Calculated properties

Formula, Space group, Case, Method, Calculated bandgap energy [eV]
Sc2Cu2Sn(101), #127, 9.3 Å thick, LDA, 0.00
Mg2MnI4Br2, #12, -, GW (G0W0 from r2SCAN), 4.88
TiAu9, C2/m, "(010) surface, 4.0 Å film", HSE06, 0.00
Ag3Al7(110), #12, 5.8 Å thick, HSE06, 0.00
ordered Ba0.75Ca0.25MgBi2, #107, -, LDA, 0.00
ordered Na0.5Li0.5BeAs, #164, -, TPSS, 1.43
MgScAu2, -, "(110) film, about 9 Å thick, with Zn for the outermost Au", LDA, 0.00
Ag2GeSSe2, Cmc21, "(010) surface, 7.1 Å film", HSE06, 2.08